Computed values

## amorphous In-Ga oxide (In:Ga = 1:5), O atom (neighbours Ga at 1.83 Å (which has 4 O), Ga at 1.86 Å (4 O), Ga at 1.93 Å (4 O); 2.45 Å from the defect) at interstitial H (charge -1; as H on metal; nearest metals Ga at 1.7 Å, Ga at 1.8 Å, Ga at 2.7 Å, Ga at 3.2 Å and Ga at 3.2 Å)
HSE06 ΔSCF on r²SCAN geometries results
remark: not checked against measurements; a learned potential made the glass; usually not the lowest form at this charge; without the cell's charged background, about 0.2 eV higher per unit of positive charge
core-level O 1s binding-energy shift (relative to its element's mean in the defect-free film): 0.13 eV

## restructured form of adsorbate-free C54-TiSi2(001) after adsorbing 7.7 O per nm², lateral cell area of 1.57 nm²
RPBE//r²SCAN+rVV10 results
remark: a rebuilt layer, which a real surface needn't reach
work function: 4.61 eV
change in work function from the unmodified surface: 0.31 eV

## the reaction Ru(C2H5)Cp(CO)2* → Ru(cyclo[CCHCHCHCH])(C2H5)(CO)2* + H* on Ru(10-15) precovered with 11.8 H per nm², 1.69 nm² cell
rev-vdW-DF2 results
remark: this method missed its lab check on clean surfaces' barriers; only an estimate, as no saddle converged
activation barrier from the adsorbed reactant: 0.60 eV
energy of the transition state relative to the gas-phase reactant: -1.45 eV

## layer of SiO2 on top of Si3N4, O atom (bonded to 2 Si at 1.60 to 1.61 Å with an angle of 130°; 5.0 Å from the defect's centre; 1.5 Å into the amorphous SiO2 from the interface) at an O vacancy (charge 0; 5.1 Å into the amorphous SiO2 from the interface) in a stack
PBEsol ΔSCF on HSE06 geometries results
remark: atoms' shifts narrowly missed their lab check; one small model of the interface
core-level O 1s binding-energy shift (relative to the mean line inside the amorphous SiO2 without the defect): -0.17 eV
initial-state part of the O 1s shift (relative to the mean line inside the amorphous SiO2 without the defect): -0.03 eV
final-state (screening) part of the O 1s shift (relative to the mean line inside the amorphous SiO2 without the defect): -0.14 eV